Simulation summary

wurtzite GaN, substitutional manganese on the gallium site complexed with substitutional fluorine on the nitrogen site, charge +1, spin 5/2, about Cs symmetry, nucleus: Ga with 4 N at 1.92 to 1.96 Å, 3.08 Å from the atom with the most spin, mean of 2 alike by r2SCAN on HSE06 geometries (remark: the sign means little, as η is near 1) => ⁶⁹Ga quadrupole coupling constant -5.43 MHz